Computed values

Calculations on the reaction GaCH3(g) + H* → GaH(CH3)* (insertion in a surface bond) at a surface Ge atom on H-covered Ge(110) (1.36 nm² cell) with transition-state theory on r²SCAN+rVV10 (remark: not checked against measurements) yield a log10 of the rate in s⁻¹ per unoccupied site for gas-phase reactant at 1 Torr crossing the barrier at 300 °C of 1.7, a log10 of the rate in s⁻¹ per unoccupied site for gas-phase reactant at 1 Torr crossing the barrier at 400 °C of 1.8, a log10 of the rate in s⁻¹ per unoccupied site for gas-phase reactant at 1 Torr crossing the barrier at 500 °C of 1.9, a log10(k/s⁻¹) from the adsorbed state at 300 °C of 9.0, a log10(k/s⁻¹) from the adsorbed state at 400 °C of 9.5 and a log10(k/s⁻¹) from the adsorbed state at 500 °C of 9.9. With GGA-PBEsol, we obtain for Ni_4 on hydroxylated monoclinic HfO2(-111) (2.3 terminal, 2.3 bridging OH per nm²) (lowest form found, unreacted with the surface) (remark: the same calculation in r2SCAN+rVV10 missed its lab check) a cluster binding energy per atom vs. separated adatoms on the surface (positive = bound) of 0.21 eV, a per-atom energy with the bulk metal as zero of 1.82 eV, a binding energy per atom relative to free atoms (positive = bound) of 3.63 eV and a dissociation energy into adsorbed 2-atom and 2-atom clusters of 2.02 eV.